DFT results

Crystal & System & Functional & Distance between the tin solute and its closest silicon neighbor [Å] & Distance between the tin solute and its closest titanium neighbor [Å] & Bader partial charge of the Sn impurity atom [e] & V$_{Voronoi}$ of the Sn solute [Å3] \\
\hline
Sn_Ti at the (131) twin boundary in C54 TiSi$_{2}$ & most stable site, one solute atom per 0.73 nm², with a the shortest axis and c the longest & r²SCAN & 2.64 & 2.96 & 0.16 & 16.4 \\